Task: estimate the r²SCAN result for a TiSnS3Se(110) slab in No. 44 (5.0 Å film).
Answer: density of states within about 0.2 eV of the Fermi level 0.245 states/eV per atom

Task: estimate the LDA result for a Ti6NO(10-11) slab in No. 163 (8.0 Å film).
Answer: density of states within about 0.2 eV of the Fermi level 1.049 states/eV per atom

Task: estimate the r2SCAN+SOC result for a CaRh2GaGe(100) slab in No. 107 (8.3 Å film).
Answer: density of states within about 0.2 eV of the Fermi level 0.547 states/eV per atom

Q: What does r²SCAN give for BaPtAuBiSb in No. 11?
A: The density of states within about 0.2 eV of the Fermi level is 0.341 states/eV per atom.

Q: What does GGA-PBEsol give for a LiC6(10-10) slab in No. 191 (7.5 Å film)?
A: The density of states within about 0.2 eV of the Fermi level is 0.307 states/eV per atom.

Q: What does HSE12s+SOC give for the (10-10) surface of SrPd2In in R-3m (8.0 Å film) (remark: doubtful)?
A: The density of states within about 0.2 eV of the Fermi level is 0.313 states/eV per atom.

Task: estimate the r²SCAN result for Zr3MnAl3Si2 in No. 189.
Answer: density of states within about 0.2 eV of the Fermi level 0.420 states/eV per atom

Q: What does r2SCAN+SOC give for a BaCa2Mg(110) slab in No. 123 (5.5 Å film)?
A: The density of states within about 0.2 eV of the Fermi level is 1.335 states/eV per atom.

Q: What does GGA-PBEsol give for a MoRh3Zn2(101) slab in No. 123 (8.2 Å film)?
A: The density of states within about 0.2 eV of the Fermi level is 0.780 states/eV per atom.

Task: estimate the r2SCAN+D3(BJ) result for a Rh8Sn(001) slab in No. 139 (7.7 Å film).
Answer: density of states within about 0.2 eV of the Fermi level 1.656 states/eV per atom

Q: What does r²SCAN give for ScHf4Rh5 in P4/mmm?
A: The density of states within about 0.2 eV of the Fermi level is 0.813 states/eV per atom.

Task: estimate the r2SCAN+SOC result for the (11-20) surface of Zr4SnC2Sb in P-6m2 (8.4 Å film).
Answer: density of states within about 0.2 eV of the Fermi level 0.423 states/eV per atom